According to PBEsol+D3, the (001) surface of K2SCl6 [C2/m] (11.1 Å film) has a VBM depth below vacuum of 6.44 eV.
According to SOGGA, a thin film exposing the (100) face of AgZn$_{2}$GaS$_{4}$ (t$_{film}$ ≈ 11 Å, surface ∥ parent {110}_tet) has a VBM depth below vacuum of 6.06 eV.
At the DFT-LDA level, the (101) face of Ag$_{2}$TeI$_{4}$ [I4/m, No. 87] (thickness t = 11.0 Å) shows a VBM depth below vacuum of 5.54 eV.
According to HSE06+D3, a two-dimensional (2D) nanosheet of ordered GaSe$_{0.5}$S$_{0.5}$ [Cm, No. 8] (2 ML) (remark: doubtful) has a VBM depth below vacuum of 6.15 eV.
According to optB88-vdW, the (001) surface of NiSiO3 [C2/c] (9.7 Å film) (remark: doubtful: the cells may differ in a second way, such as a distortion that only some of them made, so their differences needn't come from the stated change) has a VBM depth below vacuum of 6.24 eV.
At the DFT-LDA level, the (100) surface of In2Ga3As3Sb2 [Imm2] (4.2 Å film) shows a VBM depth below vacuum of 5.12 eV.
According to HISS+SOC, the (11$\bar{2}$0) face of Cs$_{4}$ZnAs$_{2}$ [R$\bar{3}$m, No. 166] (thickness t = 15.4 Å) has a VBM depth below vacuum of 2.70 eV.
According to HSE06 hybrid DFT, the (100) surface of Cd3Hg2S4Se [I-4m2] (6.3 Å film) has a VBM depth below vacuum of 5.92 eV.